1. TaMoTe4, sheet: MS2 work function Φ 5.1 eV